Q: What does MACE-MPA-0 (machine-learned potential) give for a neutral vacancy on the Sc sublattice (site 2 of 2) in Sc$_{2}$In$_{3}$AlN$_{6}$ (Pmm2) (48-atom cell, from the pure elements)?
A: The formation energy E$_{f}$ is 6.18 eV.

Q: What does DFT (PBEsol) give for the (101) Rh$_{2}$CoAl$_{3}$ surface (P4/mmm) (11.1 Å film)?
A: The surface energy γ is 2.73 J/m^2.